At the r²SCAN level, TiOF (P4/mmm, #123) shows an E_f of -3.40 eV/atom.
According to r2SCAN+rVV10, a neutral Bi vacancy in Bi2AgCa (P4/nmm, #129) has a vacancy-induced Δμ_tot of 0.00 μB.